Computed values

At the transition-state theory on ωB97M-V//r²SCAN+rVV10 level, the reaction [C4H10O3Si]H* + Ru(EtCp)2 → [C4H10O3Si]Ru(EtCp)* + EtCpH (Ru(EtCp)2 = bis(ethylcyclopentadienyl)ruthenium) at a full inhibitor layer of butyltrihydroxysilane (bound by Si(nBu)(OH)3 → SiC4H11O3* + H*; 2.8 per nm²) on methylated amorphous SiO2 (a model of SiOCH), with 2.8 Si-CH3 and 1.4 OH per nm² (1.45 nm² cell, gas at 10 Pa) (remark: not checked against measurements; one patch of a glass that a learned potential made; the slab may have a lower form; with estimated vibrations) shows an Arrhenius activation energy Ea with the adsorbed state as initial state, T = 250 °C of 2.60 eV, a lg(k/s⁻¹) for the reaction starting from the adsorbed state, 250 °C of -11.9, a common logarithm of the rate coefficient for the reverse process (per second) at 250 °C of 4.4, an Ea for desorption of the gaseous product (Arrhenius, 250 °C) of 1.26 eV, a 250 °C desorption rate constant of the gaseous product, as log10(k/s⁻¹) of 7.1 and a log10 of the reactive sticking coefficient at 250 °C of -22.5.
According to transition-state theory on rev-vdW-DF2//r²SCAN+rVV10, the reaction Ru(EtCp)2 → C14H17Ru* + H* (by C-H scission; Ru(EtCp)2 = bis(ethylcyclopentadienyl)ruthenium) at a full inhibitor layer of isopropanol (bound by iPrOH → C3H7O* + ½ H2; 3.8 per nm²), less one molecule per cell, on clean Ru(0001) surface (1.57 nm² supercell, gas pressure 10 Pa) (remark: not checked against measurements; a lower path may exist; the inhibitors move aside, over an unknown barrier; the top may be a constrained point on the way into the layer; with estimated vibrations) has an Arrhenius activation energy Ea with the adsorbed state as initial state, T = 250 °C of 1.43 eV, a lg(k/s⁻¹) for the reaction starting from the adsorbed state, 250 °C of -0.7, a common logarithm of the rate coefficient for the reverse process (per second) at 250 °C of 7.4 and a log10 of the reactive sticking coefficient at 250 °C of -12.0.
At the transition-state theory on r²SCAN+rVV10 level, the reaction MoOF4 → MoOF3* + F* at a full inhibitor layer of acetylacetone (enol) (bound by Hacac → C5H7O2* + ½ H2; 3.4 per nm²) on clean (100)-oriented TiN surface (1.78 nm² supercell, gas pressure 10 Pa) (remark: not checked against measurements; each molecule is taken to wait as the bound ion; its electronic state is in doubt; the adsorbed precursor is ionized, so this holds only at about one per cell; with estimated vibrations) shows an Arrhenius activation energy Ea with the adsorbed state as initial state, T = 400 °C of 1.43 eV, a lg(A/s⁻¹) for the forward reaction of the adsorbed reactant, T = 400 °C of 10.8, a lg(k/s⁻¹) for the reaction starting from the adsorbed state, 400 °C of 0.1 and a log10 of the site-normalised forward rate (s⁻¹) at 400 °C, reverse step neglected of 0.1.
At the transition-state theory on optB88-vdW//r²SCAN+rVV10 level, the reaction N-H* + MoO2Cl2 → N-MoO2Cl* + HCl at a full inhibitor layer of CF3COOH (bound by CF3COOH + NH2* → C2O2F3* + NH3; 3.4 per nm²) on amorphous Si3N4 surface with 4.3 NH2 nm⁻² and 4.3 NH nm⁻² (1.16 nm² supercell, gas pressure 10 Pa) (remark: not checked against measurements; its edge-sharing tetrahedra may be unusually reactive; one patch of a glass that a learned potential made; the slab has a lower form; with estimated vibrations) shows an Arrhenius activation energy Ea with the adsorbed state as initial state, T = 400 °C of 1.34 eV, a lg(k/s⁻¹) for the reaction starting from the adsorbed state, 400 °C of 3.2, a common logarithm of the rate coefficient for the reverse process (per second) at 400 °C of 10.7 and a log10 of the reactive sticking coefficient at 400 °C of -8.5.
According to transition-state theory on HSE06-D3(BJ)//r²SCAN+rVV10, the reaction O-H* + Hf(MeCp)2Me(OMe) → O-Hf(MeCp)2Me* + MeOH (Hf(MeCp)2Me(OMe) = methoxo(methyl)bis(methylcyclopentadienyl)hafnium) at a full inhibitor layer of (dimethylamino)trimethylsilane (bound by SiMe3(NMe2) + H* → SiC3H9* + C2H7N; 2.5 per nm²) on amorphous HfO2 with 6.7 OH per nm² (1.19 nm² cell, gas at 10 Pa) (remark: not checked against measurements; a surface atom is drawn up, over an unknown barrier; an unconfirmed saddle; one patch of a glass that a learned potential made; with estimated vibrations) has an Arrhenius activation energy Ea with the adsorbed state as initial state, T = 250 °C of 2.37 eV, a lg(k/s⁻¹) for the reaction starting from the adsorbed state, 250 °C of -12.0, a common logarithm of the rate coefficient for the reverse process (per second) at 250 °C of 9.9 and a log10 of the reactive sticking coefficient at 250 °C of -22.8.
At the transition-state theory on r²SCAN+rVV10 level, the reaction Hf(OtBu)4 → C16H35HfO4* + H* (by C-H scission; Hf(OtBu)4 = tetrakis(tert-butoxo)hafnium) at a full inhibitor layer of butylphosphonic acid (bound by BuPO3H2 → PC4H10O3* + ½ H2; 5.4 per nm²) on clean Cu(111) surface (1.48 nm² supercell, gas pressure 10 Pa) (remark: not checked against measurements; a surface atom is drawn up, over an unknown barrier; from a constrained structure, not a true saddle; with estimated vibrations) shows an Arrhenius activation energy Ea with the adsorbed state as initial state, T = 250 °C of 3.43 eV, a lg(A/s⁻¹) for the forward reaction of the adsorbed reactant, T = 250 °C of 11.6, a lg(k/s⁻¹) for the reaction starting from the adsorbed state, 250 °C of -21.5 and a log10 of the reactive sticking coefficient at 250 °C of -37.3.
At the transition-state theory on optB88-vdW//r²SCAN+rVV10 level, the reaction Hthd → thd* + H* (by O-H scission; Hthd = 2,2,6,6-tetramethyl-3,5-heptanedione (enol)) on clean Mo(110) surface (1.54 nm² supercell, gas pressure 10 Pa) (remark: r2SCAN+rVV10 missed its lab check on sticking probabilities) shows an Arrhenius activation energy Ea with the adsorbed state as initial state, T = 250 °C of 0.45 eV, a lg(k/s⁻¹) for the reaction starting from the adsorbed state, 250 °C of 8.8, a common logarithm of the rate coefficient for the reverse process (per second) at 250 °C of -4.9 and a log10 of the reactive sticking coefficient at 250 °C of 0.0.
At the transition-state theory on r²SCAN+rVV10 level, the reaction O-H* + Ru(tmm)(CO)3 → O-Ru(CO)3(tmm·H)* (Ru(tmm)(CO)3 = tricarbonyl(trimethylenemethane)ruthenium) at a full inhibitor layer of bis(dimethylamino)dimethylsilane (bound by SiMe2(NMe2)2 + H* → SiC4H12N* + C2H7N; 2.3 per nm²) on hydroxylated monoclinic ZrO2(-111) facet bearing 4.5 bridging OH groups per square nanometer (1.33 nm² supercell, gas pressure 10 Pa) (remark: not checked against measurements; from a constrained structure, not a true saddle; other bonds change too; the reference layer relaxed to a lower form; with estimated vibrations) shows an Arrhenius activation energy Ea with the adsorbed state as initial state, T = 250 °C of 4.28 eV, a lg(A/s⁻¹) for the forward reaction of the adsorbed reactant, T = 250 °C of 13.2, a lg(k/s⁻¹) for the reaction starting from the adsorbed state, 250 °C of -28.0 and a log10 of the reactive sticking coefficient at 250 °C of -42.9.
According to transition-state theory on r²SCAN+rVV10, the reaction O-H* + MoO2Br2 → O-MoO2Br* + HBr at a full inhibitor layer of acetylacetone (enol) (bound by Hacac + OH* → C5H7O2* + H2O; 3.6 per nm²), less one molecule per cell, on a-Al2O3 (7.2 OH/nm²) (1.11 nm² supercell, gas pressure 10 Pa) (remark: not checked against measurements; an unconfirmed saddle; one patch of a glass that a learned potential made; the slab has a lower form; with estimated vibrations) has an Arrhenius activation energy Ea with the adsorbed state as initial state, T = 400 °C of 0.45 eV, a lg(A/s⁻¹) for the forward reaction of the adsorbed reactant, T = 400 °C of 13.2, a lg(k/s⁻¹) for the reaction starting from the adsorbed state, 400 °C of 9.9, a common logarithm of the rate coefficient for the reverse process (per second) at 400 °C of 11.8 and a log10 of the reactive sticking coefficient at 400 °C of -0.3.
According to transition-state theory on r²SCAN+rVV10, the reaction HfCl4 → HfCl3* + Cl* at a full inhibitor layer of trimethoxy(phenyl)silane (bound by SiPh(OMe)3 → SiC9H13O3* + ½ H2; 1.3 per nm²), less one molecule per cell, on clean W(110) surface (1.48 nm² supercell, gas pressure 10 Pa) (remark: not checked against measurements; with estimated vibrations) has an Arrhenius activation energy Ea with the adsorbed state as initial state, T = 250 °C of 0.12 eV, a lg(A/s⁻¹) for the forward reaction of the adsorbed reactant, T = 250 °C of 13.1, a lg(k/s⁻¹) for the reaction starting from the adsorbed state, 250 °C of 12.0, a common logarithm of the rate coefficient for the reverse process (per second) at 250 °C of 11.3 and a log10 of the site-normalised forward rate (s⁻¹) at 250 °C, reverse step neglected of 4.1.